According to PET-MAD-S 1.6 (machine-learned potential), the (11-20) surface of CuPt-ordered In2PAs [R3m] (8.5 Å film) has a surface energy per unit area of 0.63 J/m2.

At the r²SCAN+rVV10 level, a (110) slab of Mn4Co3Ni intermetallic [P4/mmm] (4.0 Å slab) (remark: doubtful: it includes the strain energy of another functional's geometry) shows a surface energy per unit area of 2.56 J/m2.

At the DFT (LDA) level, a (010) slab of copper vanadium oxide CuVO3 [Cm] (9.4 Å slab) (remark: doubtful: it includes the strain energy of another functional's geometry) shows a surface energy per unit area of 1.04 J/m2.

At the r²SCAN+D3(BJ) level, the (101) surface of NbRh [P4/mmm] (4.6 Å film) (remark: doubtful: the cells may differ in a second way, such as a distortion that only some of them made, so their differences needn't come from the stated change) shows a surface energy per unit area of 2.63 J/m2.

According to EAM (force field), a (110) slab of WPd3Cu2 intermetallic [P4/mmm] (5.9 Å slab) has a surface energy per unit area of 1.74 J/m2.

According to PET-MAD-S 1.6 (machine-learned potential), the (010) surface of Ti6RuCu5 [Cmm2] (19.6 Å film) has a surface energy per unit area of 1.91 J/m2.

According to PET-MAD-S 1.6 (machine-learned potential), the (100) surface of YRh2As2 [P4/nmm] (4.2 Å film) has a surface energy per unit area of 0.94 J/m2.

According to PBEsol+D3(BJ), a (010) slab of cesium silver chloride Cs2AgCl7 [I4/mmm] (3.8 Å slab) (remark: doubtful: it includes the strain energy of another functional's geometry) has a surface energy per unit area of 0.23 J/m2.

According to DFT-HSE06, a (101) slab of Fe3Co2 intermetallic [P4/mmm] (11.0 Å slab) (remark: doubtful: it includes the strain energy of another functional's geometry) has a surface energy per unit area of 2.71 J/m2.

At the r²SCAN+SOC level, a (010) slab of scandium titanium arsenide Sc5TiAs6 [C2/m] (11.4 Å slab) (remark: doubtful: it includes the strain energy of another functional's geometry) shows a surface energy per unit area of 1.42 J/m2.

According to DFT-HSE06, the (11-20) surface of MgCdTe2 [R3m] (4.6 Å film) has a surface energy per unit area of 0.24 J/m2.

At the GAM level, a (010) slab of Ba2Zn2PAsO [Cm] (4.0 Å slab) (remark: doubtful: it includes the strain energy of another functional's geometry) shows a surface energy per unit area of 0.61 J/m2.